First-principles data

amorphous InGaZnO4 containing one interstitial O2 molecule, next to a void, where at charge 0 it settles as triplet-state O2, both O atoms lacking metal bonds, Fermi level at the bottom of the conduction band, O2 gas as the reference state; r²SCAN (remark: a learned potential made the glass; not checked against measurements, and a related check on crystals missed; without dispersion; one site in one model; includes a lasting rearrangement of the glass); formation energy (charge -1): -0.35 eV; formation energy (charge -2): -0.63 eV
Rh self-diffusion along the Σ5 (001) twist grain boundary in fcc Rh; GGA-PBEsol (remark: the same calculation in r2SCAN missed its lab check); formation energy of the Rh vacancy: 1.42 eV
amorphous InGaO_x (In/Ga = 1/1), O atom (neighbours In at 2.19 Å (which has 4 O), In at 2.20 Å (5 O), In at 2.21 Å (6 O), In at 2.24 Å (5 O); 2.76 Å from the defect) at an O vacancy (charge 0; the missing O was bonded to 2 In and 1 Ga; nearest metals Ga at 1.7 Å, In at 1.9 Å, In at 2.0 Å, Ga at 3.7 Å and In at 3.7 Å); r²SCAN (remark: not checked against measurements; a learned potential made the glass; the structure isn't a minimum in HSE06; with the core hole its sign may differ); initial-state O 1s binding-energy shift (relative to its element's mean in the defect-free film): 0.38 eV; initial-state O 1s binding-energy shift (relative to the same atom without the defect): 0.24 eV
Al (Fm-3m), exchange of a solute Cu atom with a neighboring Al vacancy, hop length 2.83 Å, hop vector (0, 0.5, 0.5) in units of the lattice vectors a, b, c; r²SCAN (remark: not checked against measurements); energy barrier: 0.61 eV
quartz (SiO2) (P3_221), Si interstitial, spin magnetic moments of 0 and 1 μB in charge states +4 and +3, respectively, metastable in charge state +3; DD-r²SCAN (remark: one charge is never the lowest (negative U); an unsure charge correction); mass-weighted displacement ΔQ between the charge states (+4/+3): 7.81 amu^½ Å; largest displacement of an atom between the charge states (+4/+3): 0.69 Å
elementary step cyclo[CH(SiI2)CHCHCHCH]_ads → Cp_ads + SiI2_ads at the silicon-terminated Mo3Si(110) surface; harmonic transition-state theory on r²SCAN+rVV10//rev-vdW-DF2 (remark: the same calculation in rev-vdW-DF2 missed its lab check on barriers; the barrier may be too low, as DFT didn't follow the whole path; the barrier may be far too high, as the path may not begin at the reactant's lowest pose); log10 of the forward rate constant in s⁻¹ (200 °C): 1.9; log10 of the forward rate constant in s⁻¹ (300 °C): 4.0; log10 of the forward rate constant in s⁻¹ (400 °C): 5.4; log10 of the backward rate constant in s⁻¹ (300 °C, per site at unit coverages): 5.8
Mo(110) (clean surface), N atom (in C6H18HfN3; bonded to 2 C and Hf, and to Mo of the surface; one of 2 alike) of the adsorbed product of the step Hf(NMe2)4 → Hf(NMe2)3* + NMe2*, adsorbate coverage of 0.89 per nm²; r²SCAN+rVV10 (remark: the product may have lower forms); bond length N-C: 1.47 Å; bond length N-Hf: 2.16 Å; bond length N-Mo (to the surface): 2.28 Å; height above the adsorbate-free surface's top heavy atom: 2.4 Å
As + Ta system (two neutral atoms in free space), lowest state identified, atoms colliding head-on, vs. initial relative kinetic energy; scalar-relativistic ωB97M-V (remark: not checked against measurements); distance of closest approach (at 300 eV): 0.897 Å; distance of closest approach (at 1000 eV): 0.667 Å; distance of closest approach (at 3000 eV): 0.492 Å